Computed values

According to hybrid DFT (HSE06), rhombohedral Zr2C (R-3m, #166) has an electronic density of states near the Fermi level (within about 0.2 eV) of 0.423 states/eV per atom and a mean Fermi speed of 5.013 10⁵ m/s. At the DFT (r2SCAN) level, Hg3ZnSeTe3 (R3m) shows a V/N of 32.2 A^3/atom. According to DFT (r2SCAN), FrCs3Br4 (Cmmm) (-2.25% biaxial strain in the (010) plane) has a calculated E_g of 4.80 eV. According to PET-OMat-S+D3(BJ) (machine-learned potential), orthorhombic LaAuSe2 (Pnnm, #58) (under biaxial strain of -4.5% in the (010) plane) has a V/N of 26.6 A^3/atom. At the HISS level, Sr2CoZnO2Se2 (P3m1) (remark: not the ground state) shows a V/N of 20.5 A^3/atom. According to MACE-MPA-0 (machine-learned potential), SrAl (Pm-3m) has a V/N of 30.4 A^3/atom. At the OFR2 level, monoclinic Ca4SeS5 (Cm, #8) shows a calculated minimum direct energy gap of 1.525 eV. At the PBEsol+D3(BJ) level, monoclinic CdSbO2Cl (P21/m, #11) (remark: doubtful: it includes the strain energy of another functional's geometry) shows a ΔE_f of -1.34 eV atom⁻¹. According to hybrid DFT (HSE06), trigonal NaHf2N3 (P-3m1, #164) (under biaxial strain of -0.5% in the (0001) plane) (remark: without LO-TO splitting) has a highest optical phonon frequency at Γ of 664 cm^-1. According to DFT (r2SCAN), tetragonal AgCu2SiS4 (I-42m, #121) has a mass density of 4.345 g/cm^3, a ⟨d_NN⟩ of 2.225 Å, an a-axis lattice constant of 5.473 Å, a c of 9.985 Å and a mean bond length between the Ag site and its 4 nearest neighbours of 2.515 Å. At the MS-PBEl level, zinc-blende BeO shows a calculated E_g of 7.45 eV. Experiment gives BeO (P63mc) a band gap of 10.6 eV. At the HSE06+D3(BJ) level, In2Ga2S3Se (Cm) (+3% biaxial strain in the (100) plane) shows a lowest zone-center optical phonon frequency (negative if imaginary) of 54.85 cm^-1. According to SevenNet-0 (machine-learned potential), Cd2ZnTe3 (P3m1) (+0.5% biaxial strain in the (0001) plane) has a V/N of 34.2 A^3/atom. According to r2SCAN+D3(BJ)-ATM, BaAgAsO4 (Cmcm) has a V/N of 16.7 A^3/atom. According to DFT (r2SCAN), tetragonal AgCd2GaSe4 (I-42m, #121) has a mass density of 5.555 g/cm^3, a ⟨d_NN⟩ of 2.509 Å, an a-axis lattice constant of 6.082 Å, a c of 11.61 Å and a mean bond length between the Ga site and its 4 nearest neighbours of 2.420 Å. Measurements on AgCd2GaSe4 (orthorhombic wurtzite superstructure) find a density of 5.763 g/cm³ (calculated from lattice parameters). At the PET-OMAD-S (machine-learned potential) level, ikunolite (Bi4S3) shows an incompressibility of 40 GPa. According to hybrid DFT (HSE06), orthorhombic Ir2CuPtAl4 (C222, #21) has a ΔE_f of -0.94 eV atom⁻¹. According to vdW-DF2, cubic Sr2LaNbO6 (Fm-3m, #225) has a V/N of 16.9 A^3/atom. At the DFT (PBEsol) level, Al3PAsSb (C2221) (remark: without LO-TO splitting) shows a highest optical phonon frequency at Γ of 414 cm^-1. According to DFT (PBEsol), tetragonal ZrTi2CdIn2 (I4/mmm, #139) has an electronic density of states near the Fermi level (within about 0.4 eV) of 0.891 states/eV per atom, a G_VRH of 56.06 GPa, a Hill-averaged Young's modulus of 143.1 GPa, an elastic stiffness constant C11 of 157.7 GPa, an elastic stiffness constant C12 of 83.28 GPa and an elastic stiffness constant C13 of 79.80 GPa. According to hybrid DFT (HSE06), orthorhombic ZrTa2C (Cmmm, #65) has a calculated E_g of 0.00 eV. At the hybrid DFT (HSE06) level, monoclinic NiGa2S4 (C2/m, #12) (-3% axial strain in the [010] direction) shows a net spin moment of 0.00 Bohr magnetons per atom. At the HSE06+D3(BJ) level, hexagonal PtS2 (P63mc, #186) (under biaxial strain of +0.8% in the (0001) plane) shows a calculated E_g of 1.41 eV. When unstrained PtS2 (P-3m1) is measured, the band gap is 0.95 eV. According to r2SCAN+SOC, orthorhombic K2PdClBr3 (Amm2, #38) has a ΔE_f of -1.49 eV atom⁻¹. At the DFT-LDA level, MgAl2Si2 (P-3m1) shows an electronic density of states near the Fermi level (within about 0.2 eV) of 0.193 states/eV per atom. At the r2SCAN+rVV10 level, trigonal FeGa2S4 (P-3m1, #164) shows a ΔE_f of -0.74 eV atom⁻¹. According to optB88-vdW, tetragonal Pt2Ni4AlGe5 (I4/mmm, #139) (remark: doubtful: it includes the strain energy of another functional's geometry) has a ΔE_f of -0.11 eV atom⁻¹. At the RPA@r2SCAN level, tetragonal ZnGa2SiP4 (I-42m, #121) shows a ΔE_f of -0.46 eV atom⁻¹. According to DFT (r2SCAN), tetragonal WCo3In2 (P4/mmm, #123) has a mass density of 11.60 g/cm^3, a ⟨d_NN⟩ of 2.621 Å, an a-axis lattice constant of 2.853 Å, a c of 10.38 Å and a mean bond length between the Co site and its 12 nearest neighbours of 2.723 Å. According to DFT (r2SCAN), orthorhombic BaMg2SeS2 (Immm, #71) (-3% axial strain in the [001] direction) has a static dielectric constant κ of 15.5. According to HISS, monoclinic BiBr3 (C2/m, #12) (under biaxial strain of -0.5% in the (001) plane) has a calculated E_g of 3.75 eV. According to PET-OMat-S (machine-learned potential), tetragonal Ag2SbAlTe4 (I-4, #82) (remark: doubtful: the cell is unstable against strain in DFT) has an incompressibility of 37 GPa.